Formula  System  Method  Remark  N_contacts/A for Ti(film)–Sr(electrode) [per nm²]  d_min(Ti_film–Sr_electrode) [Å]  Mean separation of film Ti and electrode Sr atoms in contact across the interface [Å]  N_contacts/A for Ba(film)–Sr(electrode) [per nm²]  d_min(Ba_film–Sr_electrode) [Å]  Mean separation of film Ba and electrode Sr atoms in contact across the interface [Å]
a shorted capacitor of tetragonal (P4mm) BaTiO3 (001) between SrO-ended SrRuO3(001) electrodes  17 cation planes thick, ending in TiO2, cubic perovskite SrRuO3 strained to fit the film, abrupt single-domain model, with Zr in place of all the outermost cations at its top interface, polarized toward the top interface, at the interface that the polarization points away from  r²SCAN+rVV10  not checked against measurements  25.4  3.40  3.40  6.4  3.90  3.90